Calculations on KSbSe₂ in C2/c with r²SCAN+rVV10, averaged at 300 K yield a mean hole mass of 1.00 mₑ.
With r²SCAN, averaged at 300 K, we obtain for NaLuO₂ in R3̄m a mean hole mass of 1.97 mₑ.
With r²SCAN, averaged at 300 K, we obtain for tetragonal BaMoO₄ a mean hole mass of 4.48 mₑ.
Calculations on YOI in P4/nmm with r²SCAN+D4, averaged at 300 K yield a mean hole mass of 0.72 mₑ.